Crystal & Case & Method & Remark & Intrinsic activation energy (adsorbed state to transition state) [eV] & Transition state energy E$_{TS}$ referenced to the non-interacting reactants [eV] & Reverse barrier from the adsorbed products [eV] \\
\hline
α-cristobalite SiO2(101) with 4.9 single silanols per nm² & reaction O-SiHCl2* + H2O2 → O-SiHCl(OOH)* + HCl (co-reactant's ligand exchange; following O-H* + SiHCl3 → O-SiHCl2* + HCl; the grafted Si is bonded to one O of the surface), 1.63 nm² cell & RPBE//r2SCAN+rVV10 & r2SCAN+rVV10 missed its lab check on barriers; a higher saddle may lie on the way & 0.94 & 0.79 & 0.64 \\